crystal  theory  remark  rate constant k$_{ex}$(400 °C) per path for exchange with a surface atom [s⁻¹]
isolated Al adatom on Cu(110) under 1.5% biaxial compressive strain  transition-state theory on RPBE with r2SCAN+rVV10's prefactor  not checked against measurements; the prefactor is assumed, and may be tenfold off; only a scale, as the barrier is under 3 kT  2.5e+11